TaPtSSe3 (space group #156), antimony on the selenium site (site 3 of 3), 1 in 12
functional: r2SCAN+D3(BJ)
a-axis length: 3.558 Å
c-axis lattice parameter: 11.94 Å
avg. dopant–NN distance (3 neighbors): 2.629 Å
per-atom volume change ΔV/V0: 0.903 %

(100)-oriented ZrNbGa surface (space group #139), 3.8 Å film
functional: HSE
remark: doubtful: it includes the strain energy of another functional's geometry
γ_surf: 2.18 J/m²

AlGaPbBr6 (space group #146)
functional: MACE-MPA-0+D3(BJ) (machine-learned potential)
incompressibility: 8 GPa

(001)-oriented ordered Sb2Se1.5Te1.5 surface (space group #71), 10.8 Å film
functional: GGA-PBEsol
work function φ: 4.37 eV

(001)-oriented Zr2ZnC surface (space group #63), 6.8 Å film
functional: BEEF-vdW
remark: doubtful: it includes the strain energy of another functional's geometry
γ_surf: 1.64 J/m²

YCu6Ge2 (space group #123)
functional: r²SCAN
a-axis length: 4.027 Å
c-axis lattice parameter: 8.007 Å

ordered PbS0.75Se0.25 (space group #65), tin on the lead site (next to 5 S and 1 Se), 1 in 16
functional: DD-r2SCANH
computed largest gap near EF: 0.741 eV
computed electronic gap between occupied and empty levels: 0.741 eV

Pb2Sn4Zn2SeS7 (space group #1)
functional: GGA-PBEsol
electron band mass: 0.27 m_0

L12-ordered Fe3Pt, lithium on the iron site, 1 in 24
functional: PET-OMat-S (machine-learned potential)
ΔE_sub: -0.15 eV

ordered Ta0.5Nb0.5W3 (space group #123), neutral niobium-on-tantalum antisite, 32-atom cell, from the pure elements
functional: r²SCAN
defect formation energy: 0.10 eV

Sc5Ir4In (space group #123)
functional: PET-OMat-S (machine-learned potential)
Voigt–Reuss–Hill shear modulus: 56.83 GPa
VRH Young's modulus: 145.4 GPa
elastic constant C11: 223.8 GPa
elastic constant C12: 73.97 GPa
elastic constant C13: 74.77 GPa
elastic constant C33: 129.6 GPa

pyrochlore Ca2Nb2O7, silicon on the oxygen site (next to 4 Ca), 1 in 28
functional: r²SCAN
ΔE_sub: 10.48 eV